{"compound": "TaMoSe3Te", "space_group": "P3m1", "system": "P incorporated on the Se sublattice (P(Se)) (site 1 of 3), site fraction 1/12", "method": "rev-vdW-DF2", "lattice parameter along the a axis [Å]": 3.425, "unit-cell parameter c [Å]": 13.27, "mean dopant-site bond length (CN = 3) [Å]": 2.429, "ΔV_atom/V_atom [%]": -0.449}
{"compound": "TiSi3C4", "space_group": "P3m1", "system": "(11-20) surface, 7.8 Å film", "method": "r²SCAN", "γ_surf [J/m^2]": 2.39}
{"compound": "alpha-Ge3N4", "system": "neutral N vacancy (V(N)) (site 1 of 4), 28-atom cell, N-rich growth conditions", "method": "PBEsol", "ΔE_f [eV]": 2.89}
{"compound": "ordered InP0.5As0.5 (11-20)", "space_group": "R3m", "system": "8.6 Å thick film", "method": "PBE+D3(BJ)", "remark": "doubtful: it includes the strain energy of another functional's geometry", "γ_surf [J/m^2]": 0.68}
{"compound": "Sn3SSe5", "system": "neutral Se vacancy (site 2 of 5) in a sheet, 27-atom cell", "method": "HSEsol", "remark": "doubtful", "IP [eV]": 4.95}
{"compound": "Ga2NP", "space_group": "P3m1", "method": "PET-MAD-S 1.6 (machine-learned potential)", "atomic volume [A^3/atom]": 15.6}
{"compound": "HfO2 (010)", "space_group": "Pca2_1", "system": "5.1 Å thick film", "method": "PBE", "IP [eV]": 7.19}
{"compound": "ordered In0.6Ga0.4P0.2As0.8", "space_group": "Cm", "system": "neutral As vacancy (V(As)) (site 2 of 4), supercell size: 30 atoms", "method": "PBE", "remark": "doubtful", "total spin moment m_s of the cell [Bohr magnetons]": 0.425, "highest spin moment of any atom [Bohr magnetons]": 0.040}
{"compound": "ordered W0.5Mo0.5Se1.5Te0.5", "system": "nanosheet", "method": "r²SCAN", "remark": "doubtful", "IP [eV]": 5.49}
{"compound": "AgO4I", "space_group": "I-42m", "system": "(100) surface, 7.8 Å film", "method": "PBE+D3", "IP [eV]": 6.41}
{"compound": "4H-SiC", "system": "neutral C vacancy (V(C)) (site 1 of 2), supercell size: 32 atoms", "method": "LDA", "theoretical largest energy gap near the Fermi level [eV]": 0.817, "theoretical E_LUMO − E_HOMO [eV]": 0.039, "observed": "undoped SiC (4H, P63mc): band gap = 3.23 eV (approximate)"}
{"compound": "ferroelectric NaNO2 (100)", "system": "8.9 Å thick film", "method": "PBE", "remark": "doubtful: it includes the strain energy of another functional's geometry", "γ_surf [J/m^2]": 0.15}
{"compound": "In2Ga3AlAs6", "space_group": "Cm", "system": "neutral In vacancy (site 2 of 2), 36-atom cell, from the pure elements", "method": "PBEsol", "remark": "doubtful", "ΔE_f [eV]": 2.64}
{"compound": "CSiO4", "space_group": "I4_1md", "system": "As incorporated on the O sublattice (As(O)) (1-fold site), site fraction 1/16", "method": "SevenNet-0 (machine-learned potential)", "substitutional energy [eV]": 5.46}
{"compound": "CoCuSi4", "space_group": "R-3m", "system": "(11-20) surface, 5.8 Å film", "method": "BLYP", "DOS near E_F (about ±0.2 eV) [states/eV per atom]": 0.524}
{"compound": "Pd2Pt4Ge3 (010)", "space_group": "Amm2", "system": "11.6 Å thick film", "method": "AM05", "work function [eV]": 4.84}
{"compound": "ordered Cd0.5Mg0.5Te", "space_group": "I-42d", "method": "PBEsol", "E_form [eV atom⁻¹]": -0.60}
{"compound": "HfTaO4", "space_group": "R-3m", "method": "PW91", "DOS near E_F (about ±0.2 eV) [states/eV per atom]": 0.883}
{"compound": "HfSSe", "space_group": "P3m1", "system": "nanosheet, 1L", "method": "PBE", "remark": "doubtful", "IP [eV]": 5.99}
{"compound": "Pt2ZnAg", "space_group": "P4/mmm", "system": "neutral Pt vacancy (V(Pt)), supercell size: 32 atoms", "method": "PBEsol", "average displacement of first-nearest-neighbor atoms away from the defect site [Å]": -0.036, "maximum host-atom displacement Δr_max [Å]": 0.163}
{"compound": "SiO2", "system": "(110)-cut slab, film thickness ~9 Å", "method": "PBEsol", "conduction band minimum below the vacuum level [eV]": 4.30}
{"compound": "ordered Mg0.5Zn0.5Te0.625Se0.375", "space_group": "Pm", "method": "PBE", "ρ_calc [g/cm^3]": 4.357, "mean nearest-neighbor separation [Å]": 2.612, "lattice parameter along the a axis [Å]": 7.524, "unit-cell parameter b [Å]": 4.353, "unit-cell parameter c [Å]": 14.36, "conventional unit-cell parameter β [°]": 90.02}
{"compound": "PbHgSe2", "space_group": "R3m", "method": "LDA", "incompressibility [GPa]": 28}
{"compound": "In (001)", "space_group": "Cmce", "system": "5.1 Å thick film", "method": "LDA", "remark": "doubtful: it includes the strain energy of another functional's geometry", "γ_surf [J/m^2]": 0.58, "observed": "In (I4/mmm): mean surface energy = 0.63 J/m² (generally measured just below melting point)"}